compound, space group, case, functional, surface energy σ [J/m^2]
AlF3, Pm-3m, (210) surface, r2SCAN, 0.98